We ran r2SCAN on an O atom (bonded to 1 In, 1 Ga and 2 Zn at 1.90 to 2.32 Å) in amorphous InGaZnO$_4$ with a low mass density of 5.53 g cm⁻³ (pristine structure from quench run 1) (remark: such values missed their lab check; a learned potential made the glass; the sign means little, as η is near 1) and found that its oxygen-17 quadrupolar coupling C_Q is -1.01 MHz and its EFG asymmetry parameter η is 0.91.